First-principles data

MoGaO4(110) surface in I41md, #109 (9.2 Å film) was studied in r2SCAN, where its magnetization M equals 0.2 μ_B/atom. Within LDA, the (110) surface of CsUAuTe3 in Cmcm (8.4 Å film) is found to have a magnetization M of 0.3 μ_B/atom.